[r2SCAN+D4] Pt5Te7 [P3m1]: density = 9.89 g/cm³, energy above competing phases = 218 meV/atom, states at Fermi level = 0.50 per eV per atom
[DD-RSH-CAM with spin-orbit coupling] ordered Mg₀.₅Zn₀.₅O [Pmmn]: calculated band gap = 5.8 eV [observed: Mg0.5Zn0.5O (alloy): band gap = 4.5 eV (film, metastable solid solution)]
[DFT-r2SCAN] TlBa₂TaNb₂O₁₀ [Pmma]: energy of formation = -3.0 eV per atom
[DFT-r2SCAN] Sc₄O₅ [I4/m], no spin: volume = 12 Å³ per atom
[DFT-r2SCAN] TlLaW₂O₈ [I4̄]: volume = 15 Å³ per atom
[DFT-HSE06] Cd2SiO4 [Fddd]: calculated band gap = 3.2 eV
[DFT-r2SCAN] LaAlI₆(010) surface [P1̄]: ionization potential = 6.9 eV
[DFT-r2SCAN] Ta₃GaGe₅(201) surface [C2]: surface energy = 1.6 J/m²
[HSE06+D3] SnS [Pmn21]: energy of formation = -0.5 eV per atom [observed: SnS (Pnma): formation enthalpy = -0.5182 eV/atom (298 K)]
[DFT-PBEsol] ZrWMo [Imma], (110) surface: surface energy = 3.1 J/m²
[DFT-HSE06] Ba₂AcAlO₅ [I4/mcm]: net moment = 0.0 μB per atom
[HSE06, as a correction to r2SCAN] actinium(III) sulfide (Ac₂S₃) [Pnma], (013) surface plane: electron affinity by HSE06 = 3.00 eV, ionisation energy by HSE06 at the most stable face = 4.96 eV